First-principles data

1. sapphire (aluminum oxide), N(i) defect, charge +1, spin 1, about C1 symmetry, nucleus: O with 4 Al at 1.89 to 1.99 Å, 2.47 Å from the atom with the most spin: HSE06 hybrid DFT (remark: a lower, rearranged state exists; the ground state is unsure) smallest-magnitude principal value of the ¹⁷O hyperfine tensor -6.71 MHz, ¹⁷O A-tensor eigenvalue of intermediate magnitude -6.94 MHz, ¹⁷O principal hyperfine coupling constant (largest in magnitude) -16.9 MHz, A_iso^core(¹⁷O) 2.40 MHz
2. clean Si0.75Ge0.25(001)-2×1, band of the symmetric Si-Cl stretch of Cl bonded to Si (mixed with the Si-Si stretch of SiH bonded to two Cl and Si; one mode per cell) at the reacting site after the step SiH2Cl2(g) → SiHCl2* + H* (at the two atoms of one dimer (bare Si and bare Si)), 2.4 nm² surface cell: GGA-PBEsol (remark: not checked against measurements; the product may have lower forms; rough, from few k-points) integrated IR absorption intensity per cell, summed over both in-plane polarisations 2.6 km/mol
3. amorphous HfO2 with 6.7×10¹⁴ OH/cm², reaction O-H* + Hf(MeCp)2Me(OMe) → O-Hf(MeCp)2Me* + MeOH (Hf(MeCp)2Me(OMe) = methoxo(methyl)bis(methylcyclopentadienyl)hafnium) at a full inhibitor layer of acetylacetone (enol) (bound by Hacac + OH* → C5H7O2* + H2O; 3.3 per nm²), surface cell area 1.19 nm²: ωB97M-V//r²SCAN+rVV10 (remark: not checked against measurements; a spectator ligand has slipped on or left its metal; a surface atom is drawn up, over an unknown barrier; one patch of a glass that a learned potential made) reaction energy with the products still adsorbed, referenced to the separated reactants 1.90 eV, E(separated products) − E(separated reactants) 3.01 eV
4. F on O's site in amorphous InGaZnO4 of low density (5.24 g/cm³), at an O site originally bonded to Ga at 1.83 Å, Zn at 1.98 Å, In at 2.05 Å: DD-PBE0 (remark: a learned potential made the glass; not checked against measurements; one site in one model) reaction energy Er for occupying the vacant O site from ½F2 (charge state going from 0 to +1, electron chemical potential at the CBM, negative if downhill) -3.24 eV, reaction energy Er for occupying the vacant O site from ½F2 (charge state going from +2 to +1, electron chemical potential at the CBM, negative if downhill) -5.44 eV